Computed values

Ru(0001)/w-AlN(0001)/Ru(0001) junction in short circuit, 8 cation planes thick, hcp Ru strained to fit the film, abrupt single-domain model, with 1/3 N removed for each outermost cation at its top interface, polarized away from the top interface, planes counted from the interface that the polarization points away from
functional: r2SCAN+rVV10
remark: not checked against measurements
layer-projected DOS at the Fermi energy, cation layer 1: 0.016 per eV per cation
layer-projected DOS at the Fermi energy, cation layer 2: 0.00085 per eV per cation
layer-projected DOS at the Fermi energy, cation layer 3: 9.5e-05 per eV per cation
layer-projected DOS at the Fermi energy, cation layer 4: 1.5e-05 per eV per cation
layer-projected DOS at the Fermi energy, cation layer 5: 4e-05 per eV per cation
layer-projected DOS at the Fermi energy, cation layer 6: 0.00042 per eV per cation

short-circuited TiN(111)/AlN(0001)/TiN(111) capacitor with a wurtzite film and Ti-terminated electrodes, 8 cation planes thick, rock-salt TiN strained to fit the film, abrupt single-domain model, with 1/3 N added for each outermost cation at its top interface, polarized toward the top interface, planes counted from the interface that the polarization points away from
functional: r2SCAN+rVV10
remark: not checked against measurements
layer-projected DOS at the Fermi energy, cation layer 1: 0.018 per eV per cation
layer-projected DOS at the Fermi energy, cation layer 2: 0.0011 per eV per cation
layer-projected DOS at the Fermi energy, cation layer 3: 0.00016 per eV per cation
layer-projected DOS at the Fermi energy, cation layer 4: 1.7e-05 per eV per cation
layer-projected DOS at the Fermi energy, cation layer 5: 2.4e-05 per eV per cation
layer-projected DOS at the Fermi energy, cation layer 6: 0.00022 per eV per cation